Calculated properties

Formula	Functional	Remark	E_ads relative to the isolated atom, incorporated or surface-restructured configuration [eV]
single Sn atom adsorbed on clean InAs(110)	r2SCAN+rVV10	this method missed its lab check on metal adatoms; one such structure, met by chance	-2.930
isolated W adatom on Cu(100) under 3% biaxial compressive strain	r2SCAN+rVV10	this method missed its lab check on metal adatoms; functionals disagree on its spin; one such structure, met by chance	-4.844